First-principles data

At the r²SCAN+rVV10 shifted to the HSE06 gap level, orthorhombic Au₂O(TeO₃)₂ (Pba2) shows a static refractive index n(0) of 2.31, an electronic dielectric constant of 5.32, a n(589 nm) of 2.42, a long-wavelength refractive-index anisotropy of 0.181, an optical anisotropy Δn (589 nm) of 0.206 and a threshold energy for direct absorption of 1 per micrometer of 3.21 eV.